formula; case; functional; Bader charge on the titanium solute [e]
Ti at the Σ5 (310)[001] symmetric tilt grain boundary in fcc Cu; substituting for Cu, 1.24 solute atoms per nm²; DFT-r2SCAN; 1.46